Computed values

With rev-vdW-DF2, we obtain for CH2CCHC(ads) → CHCCHC(ads) + H(ads) on the Rh(100) surface a length of the breaking C-H bond in the transition state of 1.55 angstrom, a ν‡ (magnitude of the imaginary frequency, fixed slab) of 809 1/cm, a q_ads(TS), net Bader charge of -0.61 e and a ZPE correction to the forward barrier of -0.10 eV.